BaSrNi4V4O16 (No. 120); HSE06, on the structure from r2SCAN+U; high-frequency dielectric constant (HSE06): 4.22
Ni15VSi8O32 (No. 166); HSE06, on the structure from r2SCAN+U; high-frequency dielectric constant (HSE06): 3.81